Calculated properties

[r2SCAN meta-GGA] Si on Ga's site with added H near the interface of Si3N4 on the polar faces of Al0.25Ga0.75N, 3.2 Å deep in Al₀.₂₅Ga₀.₇₅N, measured from interface 1, its cation face (0001) adjoining Si₃N₄ (remark: one site in one model; shallow levels aren't counted; the passivant doesn't stay bonded at the defect; its depth differs with its charge): most stable defect charge state with the Fermi energy at the valence-band maximum of Al₀.₂₅Ga₀.₇₅N = 2 e, stable charge state at the CBM of Al₀.₂₅Ga₀.₇₅N = 0.00 e
[r2SCAN meta-GGA] In substituting for Cu at the (211) twin boundary in θ-CuAl2, substituting for Cu 0.5 Å from the boundary plane, one solute atom per 0.74 nm² (remark: not checked against measurements; a lower, rearranged form isn't counted): solute segregation energy, referenced to a substitutional site in bulk CuAl₂ (negative values favour segregation) = -0.25 eV
[DFT (PBEsol)] pristine Mo(110) slab, band of the umbrella of CH3 bonded to N (2 modes per cell) at the reacting site before the step NMe2* → NMe* + CH3* (earlier: NMe2 is adsorbed alone), 1.1 nm² per periodic cell (remark: not checked against measurements): infrared intensity I⊥ (per cell, field perpendicular to the surface plane) = 1.7 km/mol
[r²SCAN+rVV10 on rev-vdW-DF2 geometries] pristine (110) facet of Ta, ordered monolayer of the phosphonic acid C6H7O3P (R-PO(OH)2 → RPO3H* + ½ H2, R = phenyl), 4.35 molecules/nm², 2 per cell (remark: this kind of calculation missed its lab check; such changes were mostly too negative; a ring has leant over, and binds through its carbons; a proton has passed between the heads, so the equation gives their average form): ΔΦ = -1.37 eV
[r²SCAN+rVV10//rev-vdW-DF2] reaction Ru(dmpd)2(g) + 3 HCHO(g) → Ru(s) + 2 CH3CCH(g) + 4 C2H2(g) + 3 CO(g) + 6 H2(g), dmpd: 2,4-dimethylpentadienyl (remark: this method missed its lab check, putting depositions too far uphill): reaction energy without zero-point or thermal corrections = 16.01 eV, Gibbs free energy change at 200 °C for gaseous reactants and products each at 1 bar = 6.46 eV, Gibbs free energy change at 300 °C for gaseous reactants and products each at 1 bar = 4.81 eV, Gibbs free energy change at 400 °C for gaseous reactants and products each at 1 bar = 3.15 eV
[r2SCAN meta-GGA] amorphous In-Ga oxide (In:Ga = 1:1), Ga atom (bonded to 4 O at 1.84 to 1.87 Å), defect-free, quenched sample 7 (remark: such values missed their lab check; a learned potential made the glass; the sign means little, as η is near 1): quadrupole interaction constant C_Q of the ⁷¹Ga nucleus = 7.8 MHz, electric-field-gradient (EFG) asymmetry η = 0.93
[DD-PBE0 on r²SCAN geometries] single Rh impurity atom in densified SiO₂ glass, q = +3 e, Fermi level in mid-gap, arithmetic mean over the global-minimum sites of the cells (remark: not checked against measurements; the glass is a bond-switching model): solution energy referenced to the isolated Rh atom = 3.91 eV
[HSE06 hybrid DFT] zinc blende CdTe, Mn_{Cd}, chemical potentials referenced to the elemental phases (remark: a hybrid suits this metal reservoir poorly; not checked against measurements): formation energy with the Fermi level at midgap = -0.83 eV, stable charge state q at midgap EF = 0.00 e, E_form at the VBM (q = 0) = -0.83 eV
[r²SCAN+rVV10] ZrCl₄ adsorbate on the clean (110) face of rutile-structured GeO₂, molecularly adsorbed at 0.93 per nm²: shortest bond from adsorbate Cl to surface Ge = 2.36 angstrom, shortest bond from adsorbate Zr to surface O = 2.16 angstrom, largest change in Zr–Cl bond distance upon adsorption = 0.322 angstrom
[r²SCAN+rVV10] As-substituted zinc blende AlN (8.33% of anion sites), Al₄₈N₄₄As₄ supercell, zero stress: average volume per cation = 22.23 Å³
[r²SCAN+rVV10] Ge(100)-2×1 surface saturated with H–Ge–Ge–OH dimers, all oriented the same way within a row, surface O atom (bonded to Ge, and to Al of the adsorbate; 0.1 Å above the adsorbate-free surface's top heavy atom) beside the adsorbed product of the step O-H* + AlCl3 → O-AlCl2* + HCl, coverage = 0.78/nm2 (remark: the product may have lower forms): O–Ge bond length = 1.76 angstrom, d(O–Al_ads) = 1.72 angstrom
[r²SCAN+rVV10//rev-vdW-DF2] reaction Rh(C2H4)2(acac)* → Rh(C2H4)2* + acac* on Rh(111) precovered with 11.4 Al per nm², 1.57 nm² cell, acac: acetylacetonate (remark: the same calculation in rev-vdW-DF2 missed its lab check on clean surfaces' barriers; the layer has a lower arrangement that the search missed; the surface itself rearranges; the search may have missed a lower arrangement of the layer; the slab's lower magnetic state isn't used; the clean surface's value is doubtful; it binds differently on the clean surface): ΔEa,app (covered − clean), with gas-phase reference states = -2.06 eV
[HSE06 hybrid DFT] 4H-SiC (space group P63mc), S on C's site next to interstitial C, 4H polytype, charge +1, spin 1/2, on the hexagonal site of C, about C1 symmetry, nucleus: C with 4 Si at 1.86 to 1.89 Å, 2.91 Å from the atom with the most spin: ¹³C isotropic hyperfine parameter a_iso = 22.3 MHz, axial component b of the carbon-13 hyperfine tensor (A∥ = a + 2b) = 2.66 MHz, Voronoi atomic spin population ρ = 0.025 electrons, PAW-sphere s spin population of the atom = 0.003 electrons, PAW-sphere p spin population of the atom = 0.013 electrons
[PBEsol ΔSCF on r²SCAN+rVV10 geometries] pristine iridium (111) substrate, O atom (bonded to N) of intact adsorbed Co(CO)3(NO), coverage = 0.98/nm2 (remark: not checked against measurements; at best metastable, as a reacted form is lower; a charge-transfer final state, so the main line may lie higher): O 1s binding energy shift relative to O bonded to N in gas-phase Co(CO)₃(NO) (work function of the adsorbate-free surface added) = -1.86 eV
[HSE06 hybrid DFT] gallium vacancy near the heterointerface of pseudomorphic Al₀.₅Ga₀.₅N grown on GaN(0001), 6.2 Å into GaN from interface 1, Ga-polarity (0001) face of GaN touching Al₀.₅Ga₀.₅N, 4 bonds to N (remark: one site in one model; the defect moves or rebonds away from this site; this method missed its lab check): ε(+3/0) − E_VBM, Al₀.₅Ga₀.₅N = 1.34 eV, (+3/0) charge transition level below the CBM of Al₀.₅Ga₀.₅N = 2.81 eV
[PBEsol on HSE06 geometries] rutile O₂Ti (space group P4₂/mnm), V_{O}-Ga_{Ti} associate, charge 0, spin 1/2, about C1 symmetry, nucleus: Ti with 6 O at 2.00 to 2.02 Å, with the most spin (remark: not checked against measurements; the defect's images may have set the spin's place): CQ(⁴⁷Ti) = 14.7 MHz
[r²SCAN on r²SCAN+rVV10 geometries] amorphous phase of Al₂SiO₅, reaction Al-O + HBr → Al-Br + H-O of one molecule with one Al-O bond, single typical site: bond length 1.91 Å, Al under attack with 6 O neighbors, departing O with 3 Al neighbors and angles to the bond of 95° and 164° (remark: the same calculation in r2SCAN+rVV10 missed its lab check on reaction energies; a learned potential made the glass; other bonds change too; the search is unsure in glasses with a metal; the molecule falls apart with no barrier): E(product) − E(empty glass) − E(free molecule) = 2.03 eV
[r2SCAN meta-GGA] bixbyite In₂O₃ (space group Ia-3), F_{O}-C_{O} associate, charge -1, C1 symmetry, atom: the defect's C, with 4 In as neighbours: highest single-atom vibrational wavenumber with all other atoms frozen = 725 cm^-1, second-highest vibrational wavenumber from the single-atom partial Hessian (all other atoms frozen) = 617 cm^-1, Einstein wavenumber along the softest principal axis (all other atoms fixed) = 557 cm^-1
[TASK on r²SCAN+rVV10 geometries] tetragonal (P4mm) KNbO₃(001) sandwiched between short-circuited Rh(001) electrodes, 16 cation-plane slab terminated by NbO₂ at the bottom and KO at the top, Rh electrodes (fcc) strained in-plane to the film, abrupt interfaces, single domain, P up (away from the bottom interface) (remark: the same calculation in HSE06 missed its lab check; sensitive to the k-mesh; a band edge is near the Fermi level in r2SCAN+rVV10, so carriers may spill into the film): n-type Schottky barrier with polarisation pointing away from the interface = 0.34 eV, Schottky barrier for electrons ΦBn (P toward the contact) = 0.16 eV, φBp at the interface where P points from the electrode into the film = 2.11 eV, hole SBH at the interface on the head side of the polarization vector = 2.28 eV
[r²SCAN with half a core hole] a-InGaZnO (In:Ga:Zn = 2:1:1), O atom (neighbours Ga at 1.92 Å (which has 4 O), In at 2.11 Å (5 O), In at 2.17 Å (5 O), In at 2.27 Å (6 O)), defect-free, melt-quenched sample 5, broadened by 1 eV, energy scale aligned to the experimental peak of ZnO (remark: such values missed their lab check; a learned potential made the glass): oxygen K-edge XAS onset (0.25 Mb cross-section threshold) = 531.90 eV, centroid energy of the O K-edge absorption spectrum between 528 and 548 eV = 538.62 eV, photon energy of the 1st of 3 absorption maxima at the oxygen K edge = 533.8 eV, photon energy of O K-edge absorption peak 2 of 3 = 538.2 eV, O K-edge XANES peak position (peak 3 of 3) = 545.1 eV
[DD-PBE0 on HSE06 geometries] wurtzite AlN (space group P6₃mc), V_{N}-Be_{Al} associate, charge -1, spin 1/2, about Cs symmetry, nucleus: Al with 4 N at 1.86 to 1.91 Å, 5.86 Å from the atom with the most spin, mean of 2 alike (remark: the isotropic part lacks core polarization): isotropic hyperfine parameter a for ²⁷Al = 16.1 MHz, axial part b of the aluminum-27 hyperfine interaction (A∥ = A_iso + 2b) = 1.41 MHz
[RPBE//rev-vdW-DF2] SiH2Cl2 adsorbed on Si-terminated NbSi2(10-12) precovered with 7.8 CH3 per nm², 1.53 nm² cell (remark: the same calculation in rev-vdW-DF2 missed its lab check on clean surfaces; the surface itself rearranges; it may split as it lands; an adsorbed state may be short-lived; may include a further rebuilding of the surface; it binds differently on the clean surface): change in adsorption energy relative to the clean surface (positive = weaker binding) = 0.15 eV
[HSE06 hybrid DFT] V_N defect in the interface region of SiO₂ on GaN(1-100), distance into GaN from interface 1: 0.5 Å, first coordination shell of 3 Ga and 1 Si (remark: one site in one model): net magnetic moment (spin only) in charge state -2 = 1 Bohr magnetons, smallest Si-Ga spacing across the vacancy for defect charge -2 = 2.54 angstrom, highest Hirshfeld atomic spin density, on Ga, q = -2 = 0.35 Bohr magnetons
[r²SCAN+rVV10//rev-vdW-DF2] dissociation step *Hf(NH₃)I₄ → *HfI₄ + *NH₃ on the (100) facet of HfN terminated by both Hf and N (remark: this method puts whole depositions too far uphill): reaction energy for separately adsorbed reactants and products = -0.05 eV
[LAK on r²SCAN geometries] amorphous ternary oxide containing gallium and zinc in a mole ratio of 2 to 1, O atom (bonded to 3 Ga; 3.71 Å from the defect) at interstitial H (charge +1; as a hydroxyl; nearest metals Ga at 2.3 Å, Ga at 2.5 Å, Ga at 2.5 Å, Ga at 2.7 Å and Zn at 2.8 Å) (remark: such values missed their lab check; a learned potential made the glass; includes a lasting rearrangement of the glass): C_Q(¹⁷O) = 4.91 MHz
[r2SCAN meta-GGA] amorphous In-Ga-Zn oxide (In:Ga:Zn = 3:2:1), 13 O atoms (those within 4 Å of the defect) at interstitial H (charge -1; as H on metal; nearest metals Zn at 1.7 Å, In at 1.8 Å, In at 2.6 Å, In at 3.3 Å and Ga at 3.7 Å) (remark: not checked against measurements; a learned potential made the glass; usually not the lowest form at this charge; without the cell's charged background, about 0.2 eV higher per unit of positive charge): average initial-state O 1s BE shift vs. the same atoms in the defect-free cell = -0.13 eV
[DFT (PBEsol)] Cu (space group Fm-3m), solute Mg on the (100) surface, unreconstructed, with the step along [011], on the vicinal (9 -1 1) surface with terraces 11.4 Å wide, one Mg per 7.6 Å of step, relative to Mg in place of a top-layer Cu atom in the terrace's middle (remark: not checked against measurements): site energy for substitution of a step-edge Cu atom = 0.02 eV, E_site (solute replacing top-layer Cu at the step foot) = 0.32 eV, site energy as a step-attached adatom (extra Cu atom referenced to the bulk) = 0.08 eV, site energy as a terrace adatom (extra Cu atom referenced to the bulk) = 0.62 eV
[G0W0@ωB97X-D3(BJ)//ωB97X-D3(BJ)] gaseous Ru(CO)(CNMe), name: carbonyl(methyl isocyanide)ruthenium (remark: not checked against measurements; a ground state's spin is unsure): binding energy of the occupied level numbered 7 from the HOMO, degenerate sets counted once = 14.3 eV, binding energy of the occupied level numbered 8 from the HOMO, degenerate sets counted once = 14.4 eV, binding energy of the occupied level numbered 9 from the HOMO, degenerate sets counted once = 14.7 eV, binding energy of the occupied level numbered 10 from the HOMO, degenerate sets counted once = 15.8 eV, binding energy of the occupied level numbered 11 from the HOMO, degenerate sets counted once = 17.6 eV, binding energy of the occupied level numbered 12 from the HOMO, degenerate sets counted once = 17.9 eV
[r²SCAN with half a core hole] a-InGaZnO (In:Ga:Zn = 2:3:1), O atom (neighbours Ga at 1.84 Å (which has 4 O), In at 2.06 Å (6 O), Zn at 2.07 Å (5 O)), no defects, quench no. 5, restructured to lower energy, spectral broadening 1 eV, energy calibration based on the experimental peak position of ZnO (remark: not checked against measurements; a learned potential made the glass): σ_peak (O K-edge absorption, 1st of 4 peaks) = 0.97 Mb, O K-edge absorption cross section at the 2nd of 4 peaks = 1.05 Mb, peak absorption cross section σ_peak at the oxygen K edge (3rd peak out of 4) = 0.51 Mb, O K-edge NEXAFS peak height (absolute cross section, 4th of 4 peaks) = 0.57 Mb
[r2SCAN meta-GGA] amorphous ternary oxide containing indium and gallium in a mole ratio of 2 to 1, O atom (bonded to 2 In and 1 Ga; 2.45 Å from the defect) (the lower in shift of 2 such) at interstitial H (charge -1; as H on metal; nearest metals Ga at 1.6 Å, In at 2.1 Å, Ga at 3.0 Å, Ga at 3.1 Å and Ga at 3.4 Å) (remark: not checked against measurements; a learned potential made the glass; usually not the lowest form at this charge; without the cell's charged background, about 0.2 eV higher per unit of positive charge; with the core hole its sign may differ): initial-state chemical shift of the O 1s binding energy from its mean in the defect-free film = -0.70 eV, O 1s binding energy shift without final-state effects, relative to the same atom in the absence of the defect = -0.22 eV
[DD-r²SCAN] ordered Hf₀.₅Zr₀.₅O₂ (space group Pc), V_{O}-Si_{Hf} associate, 2Hf+1Zr-coordinated O site (mean 2.11 Å), net spin polarization 0 μB in the +2 charge state and 1 μB in the +1 charge state (remark: one charge is never the lowest (negative U); the host also self-traps holes; such values missed their lab check): full width at half maximum of the emission band at 0 K for hole capture at charge +1 = 0.51 eV
[HSE06 ΔSCF] epitaxial Al₀.₂₅Ga₀.₇₅N constrained to the in-plane lattice of its GaN(0001) substrate, Ga atom (bonded to 3 N at 1.96 to 2.00 Å; 1.9 Å from the defect's centre; 0.9 Å into the Al0.25Ga0.75N from the interface at the N face (000-1) of GaN) at an N vacancy (charge 0; spin moment 1 μB; 1.6 Å into the Al0.25Ga0.75N from the interface at the N face (000-1) of GaN) in a stack (remark: atoms' shifts narrowly missed their lab check; one small model of the interface; the alloy is an ordered stand-in; the mean of any spin-split line): Ga 2p core-level shift (CLS) referenced to the same atom in the defect-free cell = -0.30 eV